Simulation summary

B2O3 in Fdd2; DFT-HSE06; theoretical smallest direct band-gap energy Eg,dir 7.95 eV; D_calc 1.75 g/cc; decomposition energy (negative if stable) 21 meV per atom [measured: B2O3 (amorphous): density = 1.81 g/cm³ (298 K)]
monoclinic Dy5Se6S in C2/m; r2SCAN+rVV10; spin polarization of the current (negative for minority spin) 0.00 %; root-mean-square Fermi speed ⟨v_F²⟩^(1/2) 6.03 10⁵ m/s; lowest intraband plasma frequency over all polarization directions 0.78 eV; resistivity scaling figure of merit ρ0 × λ 69.7 10⁻¹⁶ Ω m²; resistivity times electron mean free path along the axis where the product is smallest 29.8 10⁻¹⁶ Ω m²; ρλ along the worst axis 455.0 10⁻¹⁶ Ω m²